First-principles data

silver zinc silicide (Ag2ZnSi2) in C2/m by r²SCAN → unit cell dimension a 5.512 angstrom, b 7.054 angstrom, lattice parameter c 4.751 angstrom, ρ 6.245 g/cm³, nearest-neighbor distance averaged over all atoms 2.471 angstrom, average distance d_avg from Ag to the 9 nearest atoms 2.730 angstrom
Ir-Ni compound IrNi5 in Amm2, (0 1 0)-oriented surface, film 7.6 angstroms in thickness by v2-sregTM → work function Φ 4.61 eV
titanium vanadium silicide (Ti2VSi6) in C222 by LDA → DOS within ~0.2 eV of EF 0.345 states/eV per atom
Co2Ga2Ge in P-3m1, (10-10) surface, 13.7 Å film by WC → DOS within ~0.2 eV of EF 0.764 states/eV per atom
hafnium titanium vanadium selenide (HfTiVSe6) in Cm, isolated sheet, 2-layer slab by r2SCAN+D3(BJ) → work function Φ 5.83 eV
Ta2W3Si10 in C2/m by r2SCAN+rVV10 (remark: doubtful: it includes the strain energy of another functional's geometry) → formation energy per atom -0.36 eV atom⁻¹
Ca-Mg-Y compound Ca3Mg4Y2 in P-3m1, (11-20)-oriented surface, film 11.0 angstroms in thickness by GGA-PBEsol → work function Φ 3.29 eV
rubidium silver rhodium chloride (Rb2AgRhCl6) in P-3m1 by r2SCAN+D3(BJ)-ATM → mean atomic volume 27.2 Å3/atom